We ran r2SCAN on Ag1 F7 Y2 (R3̄m, rhombohedral) and found that its mean Bader basin volume (Ag) is 19.6 Å³, its mean Bader basin volume (Y) is 11.9 Å³ and its mean Bader basin volume (F) is 14.6 Å³.